Simulation summary

According to r2SCAN meta-GGA, the palladium telluride Pd13Te2 (P-1, no. 2) has a cell volume per atom of 15.9 Å3/atom. According to r2SCAN meta-GGA, Ba2Ge3O8 (C2/m, no. 12) has a cell volume per atom of 13.8 Å3/atom. According to r2SCAN meta-GGA, intermetallic Y4Ni3Rh (Pmm2, no. 25) has a cell volume per atom of 20.4 Å3/atom. At the r2SCAN meta-GGA level, Ruddlesden-Popper Sr3Fe2O6 (I4/mmm, no. 139) shows a cell volume per atom of 13.7 Å3/atom.